{"formula": "CsLi2Cl3", "sg": "Immm", "xc": "r2SCAN", "reduction limit V_red (vs. Li) [V]": 0.00, "gravimetric capacity from lithium released in the initial oxidation step [mAh/g]": 212, "first-step Li uptake capacity [mAh/g]": 0}